Y2VAsO8 [I-4] by r²SCAN → calculated energy gap 3.35 eV
PdTi2 [Fmmm, orthorhombic] by HSE06 → calculated energy gap 0.00 eV
InAu2Ni, (100) thin film, ~8 Å thick ({110} of the parent tetragonal lattice), outermost In replaced by Sn by PBEsol → calculated energy gap 0.00 eV
GaAlYLa [I-4m2, tetragonal] by HSEsol → calculated energy gap 0.00 eV
TaHfB4 (11-20) [P6/mmm, hexagonal], 4.7 Å thick by HSE12s+SOC → calculated energy gap 0.00 eV
Ta2Sr2O7 (110) [C2/m, monoclinic], 11.2 Å thick by HSE06 → calculated energy gap 5.46 eV [expt.: bulk Ta2Sr2O7 (Cmcm): band gap = 4.6 eV (powder)]
GaMnMg2N4 (110) [Pmn21, orthorhombic], 8.5 Å thick by HISS → calculated energy gap 2.47 eV
Cd5Zn3Hg2S4Se6 [Cm, monoclinic] by HSE06 → calculated energy gap 1.31 eV
HfB (001) [Cmcm, orthorhombic], 9.6 Å thick by PBEsol → calculated energy gap 0.00 eV [expt.: bulk HfB (cubic, Fm-3m): band gap = 0 eV (a metal, no gap)]
Sr2Zn2HgAl [P-6m2] by HSE06 → calculated energy gap 0.00 eV
SnPbSSe (010) [Cm, monoclinic], 10.6 Å thick by HISS → calculated energy gap 1.47 eV
AlInCu2S4 (100) [I-42m, tetragonal], 10.8 Å thick by HSE06 → calculated energy gap 1.72 eV
InScYN3 (001) [P4/nmm, tetragonal], 13.9 Å thick by HSE06 → calculated energy gap 1.48 eV
SrPbSe2 [P4/mmm], (110) surface, 9.2 Å film by LDA → calculated energy gap 0.91 eV
NbTi2C, (100) thin film, ca. 10 Å thick, in the ordered crystal's own setting, outermost Ti sites occupied by Hf by r²SCAN → calculated energy gap 0.00 eV
CdHg4STe4 [Imm2], (100) surface, 4.5 Å film by PBEsol → calculated energy gap 1.43 eV
PdLa3 (100) [Pnma, orthorhombic], 3.6 Å thick by HSE06 → calculated energy gap 0.00 eV
Zr3SSe3Te2 [Cm, monoclinic] by optB88-vdW → calculated energy gap 0.00 eV
Al2CoTa (110) [P4/mmm, tetragonal], 8.0 Å thick by LDA → calculated energy gap 0.00 eV
Al6Zn2Rh (10-10) [P-62m, hexagonal], 6.1 Å thick by HSE06 → calculated energy gap 0.00 eV
TiCoRhAl [I-4m2] by optB88-vdW → calculated energy gap 0.00 eV
HgCd2BeTe4 [I-42m, tetragonal] by PBE0 → calculated energy gap 2.10 eV
AgZrHf (100) [P4/nmm, tetragonal], 4.6 Å thick by HSE12 → calculated energy gap 0.00 eV
Au7PtTi [Imm2, orthorhombic] by HISS → calculated energy gap 0.00 eV